Formula; System; Theory; Remark; Result
α-cristobalite SiO2(101) with 4.9 single silanols per nm²; band of the O-H stretch of OH bonded to Si (one mode per cell) at the reacting site before the step O-Ru(C5H5)(CO)2* + H2O → O-Ru(OH)(CO)2* + CpH (earlier: RuCpEt(CO)2 binds at O-H and loses Et as C2H6), 1.6 nm² cell; r²SCAN+rVV10; such values missed their lab check in r2SCAN+rVV10; "band position (harmonic approximation) 3790 1/cm; ν_anh (Morse estimate) 3600 1/cm; harmonic frequency of the deuterated isotopologue (D replacing H) 2760 1/cm"
(0001) surface of β-Si₃N₄ bearing 6.0 NH₂ and 6.0 NH per square nanometer; "band of the bend of NH bonded to two Si (mixed with the rock of BH2 bonded to B and N; the 3rd highest in wavenumber of 3 such; one mode per cell) at the reacting site after the step N-H* + B2H6 → N-B2H5* + H2, cell area 1.5 nm²"; DFT (PBEsol); "such values missed their lab check in r2SCAN+rVV10; the product may have lower forms"; band position (harmonic approximation) 792 1/cm
hydroxylated monoclinic HfO₂(-111) with terminal and bridging OH densities of 2.3 and 2.3 nm⁻² respectively; "band of the Mo-Cl stretch of Cl bonded to Mo (mixed with the Hf-O stretch of O bonded to Hf and Mo; one mode per cell) at the reacting site before the step O-H* + O-MoO2Cl* → (O)2MoO2* + HCl (earlier: MoO2Cl2 binds at O-H and loses Cl as HCl), cell area 1.3 nm²"; DFT (PBEsol); "such values missed their lab check in r2SCAN+rVV10; other bonds also changed, which the equation doesn't show"; band position (harmonic approximation) 402 1/cm